Computed values

r2SCAN predicts that interstitial B in TiAl3 (I4/mmm) (another low site, B next to 4 Al and 2 Ti, 1.91 Å from the nearest ideal Ti site) has a smallest ħω of the three localized B modes in a rigid host lattice of 65 meV, a ħω_2 of B in the frozen host (ω1 ≤ ω2 ≤ ω3) of 87 meV and a highest B vibrational frequency ħω in the rigid-lattice approximation of 93 meV.